Calculated properties

Lu1 O4 Sb1 in P2/c, monoclinic
functional: MACE-MPA-0 (machine-learned potential)
G_Hill: 67.82 GPa
E_Hill: 174.1 GPa
VRH Poisson's ratio: 0.284
longitudinal sound speed in the polycrystalline material: 5.364 km/s
transverse elastic wave velocity in the polycrystal: 2.947 km/s
Debye temperature (elastic): 418.3 K

RaPbWO6 in P312
functional: PBEsol
G_Hill: 26.43 GPa
E_Hill: 70.94 GPa
stiffness matrix element C11: 159.5 GPa
stiffness matrix element C12: 98.08 GPa
stiffness matrix element C13: 42.33 GPa

HgInPTe in R3m
functional: PET-MAD-S 1.6 (machine-learned potential)
G_Hill: 21.51 GPa
E_Hill: 56.77 GPa
stiffness matrix element C11: 82.96 GPa
stiffness matrix element C12: 35.35 GPa
stiffness matrix element C13: 33.00 GPa
stiffness matrix element C33: 105.3 GPa

Al1 F6 Li1 Rb2 in P-3m1, trigonal
functional: PET-MAD-S 1.6 (machine-learned potential)
G_Hill: 13.71 GPa
E_Hill: 35.89 GPa
stiffness matrix element C11: 58.74 GPa
stiffness matrix element C12: 22.59 GPa
stiffness matrix element C13: 6.13 GPa
stiffness matrix element C33: 96.50 GPa

Ag1 Cu1 O10 Te4 in P-1, triclinic
functional: rVV10
G_Hill: 24.20 GPa
E_Hill: 61.64 GPa
maximum local spin moment: 0.503 μB
VRH Poisson's ratio: 0.274

V3Mo5 in P4/mmm
functional: PET-OMat-S (machine-learned potential)
G_Hill: 75.39 GPa
E_Hill: 203.7 GPa
stiffness matrix element C11: 380.7 GPa
stiffness matrix element C12: 147.2 GPa
stiffness matrix element C13: 151.3 GPa
stiffness matrix element C33: 384.1 GPa

Al4 As4 Cd1 S1 in R3m, rhombohedral
functional: PET-MAD-S 1.6 (machine-learned potential)
G_Hill: 35.20 GPa
E_Hill: 89.71 GPa
stiffness matrix element C11: 118.9 GPa
stiffness matrix element C12: 41.32 GPa
stiffness matrix element C13: 35.21 GPa
stiffness matrix element C33: 134.9 GPa

TiSiN2O in Cc
functional: r²SCAN
G_Hill: 48.72 GPa
E_Hill: 127.7 GPa
VRH Poisson's ratio: 0.310
longitudinal sound speed in the polycrystalline material: 7.908 km/s
transverse elastic wave velocity in the polycrystal: 4.150 km/s

Ge1 Ru2 Zr1 in Fm-3m, cubic
functional: PET-OMAD-S (machine-learned potential)
G_Hill: 102.7 GPa
E_Hill: 265.6 GPa
stiffness matrix element C11: 373.5 GPa
stiffness matrix element C12: 134.3 GPa
stiffness matrix element C44: 92.78 GPa
VRH Poisson's ratio: 0.293

Ca3CdF8 in Pm-3m
functional: PBEsol
G_Hill: 38.75 GPa
E_Hill: 102.0 GPa
largest normal-mode wavenumber at the simulation cell's Brillouin-zone center: 394.0 1/cm
ΔH_mix relative to CaF2 (Fm-3m) and CdF2 (Fm-3m): 1.918 meV atom⁻¹
VRH Poisson's ratio: 0.316
longitudinal sound speed in the polycrystalline material: 6.000 km/s

Ba2 H4 Pt1 in I4/mmm, tetragonal
functional: PBEsol
G_Hill: 15.63 GPa
E_Hill: 41.38 GPa
stiffness matrix element C11: 75.42 GPa
stiffness matrix element C12: 24.93 GPa
stiffness matrix element C13: 22.93 GPa

Co2 Pd3 Pt3 in Fmmm, orthorhombic
functional: EAM (force field)
G_Hill: 74.15 GPa
E_Hill: 203.1 GPa
largest normal-mode wavenumber at the simulation cell's Brillouin-zone center: 244.0 1/cm
VRH Poisson's ratio: 0.369
longitudinal sound speed in the polycrystalline material: 4.834 km/s
transverse elastic wave velocity in the polycrystal: 2.200 km/s